* VWRhPt (space group Pmmm), +4.5% shear strain between [100] and [001]: r2SCAN lowest Γ-point phonon frequency excluding acoustic modes (imaginary reported as negative) 99.43 cm⁻¹